According to MACE-MPA-0 (machine-learned potential), LiLuS2 (I41/amd, #141) has a lowest optical-branch frequency at the BZ center (negative for an imaginary mode) of 74.75 1/cm.
According to PBEsol, Ca2Nb2O7 (calcium pyroniobate) (C2/m, #12) has a lowest optical-branch frequency at the BZ center (negative for an imaginary mode) of 78.65 1/cm.